[r2SCAN+rVV10] bare α-quartz SiO2(0001), closed by siloxane bridges, etch step (*O)4Si + HF(g) → (*O)3SiF + *OH (HF breaking the Si-O back bond), 1.44 nm² cell (remark: this method missed its lab check on barriers; a higher saddle may lie on the way): ΔE‡ relative to the adsorbed state = 1.72 eV, relative energy of the transition state, with the separated reactants as zero = 1.46 eV, ETS − E_intermediate for the reverse step = 0.53 eV
[ωB97M-V//r2SCAN+rVV10] Si(100)-(2×1) with NH₂-Si-Si-H dimers, all oriented the same way along the row, reaction N-H* + HfCl4 → N-HfCl3* + HCl (first ligand exchange), 1.18 nm² surface cell (remark: r2SCAN+rVV10 missed its lab check on barriers; a higher saddle may lie on the way): transition-state energy relative to the adsorbed state = 1.37 eV, ΔE‡ measured from the infinitely separated reactants = -0.66 eV, reverse activation barrier with an intermediate as starting state = 0.60 eV, overall kinetic barrier for reaction and desorption (largest cumulative climb between any state and a later one) = 2.41 eV